When Nb3W7 (C2/m, #12) is calculated with r2SCAN meta-GGA, the density of states within about 0.2 eV of the Fermi level is 0.417 states/eV per atom.

We ran r2SCAN meta-GGA on ScTaPd6 (Cmmm, #65) and found that its volume is 15 Å³ per atom.

We ran HSE06 hybrid DFT on gamma-MoNi3 and found that its energy of formation is 0.1 eV per atom.

We ran vdW-DF-C09 on FeCoNi2 (Pmm2, #25) ([001]–[100] shear strain: +1.5%) and found that its density of states within about 0.2 eV of the Fermi level is 0.737 states/eV per atom, its spin polarisation near the Fermi level is -52.94 % and its largest spin moment on one atom is 2.654 μB.

We ran PBEsol+DMFT on Mg3MoN3 (Cmcm) and found that its largest lasting moment of a d shell in the paramagnet is 0.085 μB, its largest instantaneous moment of a d shell is 1.686 μB and its mass enhancement of the quasiparticles is 1.100.

We ran DFT (PBEsol) on Ni2Au3CuSn6 (P-31c, #163) and found that its density of states within about 0.4 eV of the Fermi level is 0.398 states/eV per atom and its energy relative to the P-31m order with 67% unlike pairs is 0.721 meV/atom.

We ran rev-vdW-DF2 on VTe2 (R3m) and found that its lattice constant a is 3.597 Å, its lattice constant c is 20.01 Å, its density is 6.799 g/cm³, its mean distance to the nearest neighbour is 2.701 Å, its shortest distance from Te to its first shell of neighbours is 2.698 Å and its longest distance from Te to its first shell of neighbours is 2.707 Å.

When UNiC2 (P4/nmm, #129) is calculated with MACE-MPA-0 (machine-learned potential), the energy of formation is -0.2 eV per atom.

When La2CoAg (P2_1/m, #11) (uniaxial strain ε = -1.5% along [010]) is calculated with PBEsol+DMFT, the largest lasting moment of a d shell in the paramagnet is 0.106 μB, the largest instantaneous moment of a d shell is 1.446 μB and the mass enhancement of the quasiparticles is 1.126.

When InAl5As3Sb3 (P3m1, #156) is calculated with MACE-MPA-0 (machine-learned potential), the volume is 28 Å³ per atom.

When Pu2Rh2In (P4/mbm) (+2.4% uniaxial strain along [100]) is calculated with r2SCAN meta-GGA, the density of states within about 0.2 eV of the Fermi level is 1.310 states/eV per atom, the spin polarisation near the Fermi level is 69.27 % and the largest spin moment on one atom is 4.948 μB.

When In3Ga3P2As4 (P3m1, #156) is calculated with DFT (PBEsol), the volume is 25 Å³ per atom.